First-principles data

Task: estimate the r2SCAN meta-GGA result for the neutral bismuth vacancy in Bi₄Ge₃O₁₂ in I4̄3d (Bi-rich).
Answer: energy of formation 8.00 eV

Task: estimate the r2SCAN meta-GGA result for GaGeMn in P4/nmm.
Answer: volume per atom 16.2 Å^3/atom

Task: estimate the r2SCAN meta-GGA result for the (111) surface of Ga₂GeLi₂S₆ in Fdd2.
Answer: γ_surf 0.38 J/m2

Q: What does HSEsol give for Li₂Mg₃P₄Sn in I4̄2m?
A: The volume per atom is 20.6 Å^3/atom.